Simulation summary

BiSbTe3 in P2/m by HSE06 + spin-orbit coupling => electrical conductivity divided by relaxation time (undoped, third-best conducting axis, 300 K) 0.11 ×10¹⁸ per Ω m s, electrical conductivity divided by relaxation time (undoped, third-best conducting axis, 600 K) 0.88 ×10¹⁸ per Ω m s, electrical conductivity divided by relaxation time (undoped, third-best conducting axis, 900 K) 2.1 ×10¹⁸ per Ω m s